Calculated properties

Task: estimate the GGA-PBEsol result for 2H-AuAlO2 (space group P63/mmc).
Answer: calculated energy band gap 0.71 eV

Experiment gives unstrained SiC (2H, P63mc) a band gap of 3.2 eV.
Q: What does vdW-DF2 give for 2H-SiC (space group P63mc) (-4.5% uniaxial strain along [0001])?
A: The calculated energy band gap is 2.57 eV.

Q: What does HSE06 hybrid DFT give for CuHf2Ir (space group Fm-3m)?
A: The calculated energy band gap is 0.00 eV.

Q: What does r2SCAN meta-GGA give for Mg3PbSSe3 (space group Pmm2)?
A: The calculated energy band gap is 1.34 eV.

Q: What does GW (G₀W₀@r2SCAN) give for AsGa2InP2 (space group I-4m2) (at 1 GPa)?
A: The calculated energy band gap is 1.76 eV.

Q: What does SOGGA11 give for F2Ge4KMg2NaO10 (space group C2/m) (on the lattice of KNaMg2Si4O10F2)?
A: The calculated energy band gap is 4.66 eV.

Q: What does HSE06 hybrid DFT give for CdMgSSe (space group Pmm2)?
A: The calculated energy band gap is 1.65 eV.

Q: What does optB86b-vdW give for AlB2-type ZrB2 (space group P6/mmm) (+1.5% shear strain between [0001] and [1-100])?
A: The calculated energy band gap is 0.00 eV.

Q: What does HSE06 hybrid DFT give for Al2AsIn3Sb4 (space group R3m) (-1.5% biaxial strain in the (0001) plane, other dimensions held)?
A: The calculated energy band gap is 0.41 eV.

Measurements on unstrained SiO2 (phase not stated) find a band gap of 9.0 eV (indirect).
Task: estimate the GGA-PBEsol result for low cristobalite (silica) (-1% biaxial strain in the (100) plane).
Answer: calculated energy band gap 5.57 eV

Q: What does HSE06 hybrid DFT give for CoSb2-type iridium pernitride (-0.75% uniaxial strain along [100])?
A: The calculated energy band gap is 1.17 eV.

As measured, unstrained Ti3N4 (phase not stated) has an optical gap of 0.93 eV.
Q: What does r2SCAN0 give for titanium(IV) nitride (Ti3N4) (space group C2/m) (on the lattice of Hf3N4)?
A: The calculated energy band gap is 2.28 eV.

Task: estimate the TPSSh result for ordered In0.5Al0.5Sb (space group P-4m2) (+2% biaxial strain in the (001) plane).
Answer: calculated energy band gap 1.05 eV

Task: estimate the HSEsol result for Al4Ir2Ti (space group R-3m).
Answer: calculated energy band gap 0.00 eV

Task: estimate the r2SCAN+D3(BJ) result for GeTiZr (space group Ima2) (on the lattice of TiNbGe).
Answer: calculated energy band gap 0.00 eV

Task: estimate the HSE12s result for CNTa2Ti2 (space group Imm2).
Answer: calculated energy band gap 0.00 eV

Q: What does evGW@r2SCAN give for Be2Cd2Se3Te (space group Pm)?
A: The calculated energy band gap is 2.00 eV.

Task: estimate the HSE06 hybrid DFT result for AsGa2N (space group P-4m2) (+4.5% shear strain between [110] and [001]).
Answer: calculated energy band gap 0.55 eV

Task: estimate the HSE06 hybrid DFT result for AgInLa6Zn4 (space group I4/mmm) (+2.4% uniaxial strain along [001]).
Answer: calculated energy band gap 0.00 eV

Task: estimate the r2SCAN+rVV10 result for Pb3Te5Zn2 (space group I-4m2).
Answer: calculated energy band gap 0.42 eV

Q: What does HSEsol give for Ge8PbSi3 (space group P3m1)?
A: The calculated energy band gap is 0.00 eV.

Task: estimate the r2SCAN meta-GGA result for Cl6In2MgPb (space group R3).
Answer: calculated energy band gap 3.60 eV

Q: What does HSE06 hybrid DFT give for AlAs2Ga3P2 (space group P3m1)?
A: The calculated energy band gap is 1.83 eV.

Q: What does HSE06 hybrid DFT give for CaSc2TiO6 (space group R-3)?
A: The calculated energy band gap is 5.31 eV.